DFT results

Task: estimate the r2SCAN on r2SCAN+rVV10 geometries result for a C atom (bonded to 3 H and O; one of 4 alike) of gaseous tetramethoxysilane (Si(OMe)4) (molecule in vacuo).
Answer: Bader atomic charge q(C) in the electronic ground state 0.56 e and Q_Bader of C (final state, incl. core-hole charge) -0.57 e